First-principles data

With r2SCAN+rVV10, we obtain for C12H16Br2CuN4O2 (P-1) a bulk/shear modulus ratio of 2.20, a longitudinal sound velocity of 3.17 km s⁻¹, a transverse speed of sound of 1.69 km s⁻¹, an average sound speed v_avg of 1.88 km s⁻¹, a Debye temperature (ΘD) of 260 K and a κL,min of 0.78 W/m·K. With r²SCAN, we obtain for tetragonal ZnAu2Rh (P4/mmm) (remark: metallic, and in good metals electrons carry most of the heat) a bulk/shear modulus ratio of 3.32, a longitudinal sound velocity of 4.02 km s⁻¹, a transverse speed of sound of 1.86 km s⁻¹, an average sound speed v_avg of 2.10 km s⁻¹, a Debye temperature (ΘD) of 250 K and a κL,min of 0.69 W/m·K. With r²SCAN, we obtain for tetragonal Ga4AuNi (P4/mmm) (remark: metallic, and in good metals electrons carry most of the heat) a bulk/shear modulus ratio of 2.91, a longitudinal sound velocity of 4.21 km s⁻¹, a transverse speed of sound of 2.04 km s⁻¹, an average sound speed v_avg of 2.29 km s⁻¹, a Debye temperature (ΘD) of 267 K and a κL,min of 0.71 W/m·K. Calculations on rhombohedral InRh8Y3 (R3m) with r²SCAN (remark: metallic, and in good metals electrons carry most of the heat) yield a bulk/shear modulus ratio of 2.70, a longitudinal sound velocity of 5.11 km s⁻¹, a transverse speed of sound of 2.54 km s⁻¹, an average sound speed v_avg of 2.85 km s⁻¹, a Debye temperature (ΘD) of 328 K and a κL,min of 0.85 W/m·K. Calculations on tetragonal Zn2Ag4Sr (I4/mmm) with r²SCAN (remark: metallic, and in good metals electrons carry most of the heat) yield a bulk/shear modulus ratio of 3.68, a longitudinal sound velocity of 3.52 km s⁻¹, a transverse speed of sound of 1.57 km s⁻¹, an average sound speed v_avg of 1.77 km s⁻¹, a Debye temperature (ΘD) of 197 K and a κL,min of 0.52 W/m·K. With r²SCAN, we obtain for tetragonal YLaSb2O8 (I-4) a bulk/shear modulus ratio of 3.24, a longitudinal sound velocity of 5.49 km s⁻¹, a transverse speed of sound of 2.57 km s⁻¹, an average sound speed v_avg of 2.89 km s⁻¹, a Debye temperature (ΘD) of 361 K and a κL,min of 1.0 W/m·K. Calculations on hexagonal Ce3B2O6Cl3 (P6_3/m) with r2SCAN+U yield a bulk/shear modulus ratio of 2.54, a longitudinal sound velocity of 4.52 km s⁻¹, a transverse speed of sound of 2.30 km s⁻¹, an average sound speed v_avg of 2.57 km s⁻¹, a Debye temperature (ΘD) of 308 K and a κL,min of 0.82 W/m·K. Calculations on monoclinic Pd8Mg2Sb (C2/m) with r²SCAN (remark: metallic, and in good metals electrons carry most of the heat) yield a bulk/shear modulus ratio of 3.53, a longitudinal sound velocity of 4.44 km s⁻¹, a transverse speed of sound of 2.01 km s⁻¹, an average sound speed v_avg of 2.27 km s⁻¹, a Debye temperature (ΘD) of 270 K and a κL,min of 0.75 W/m·K.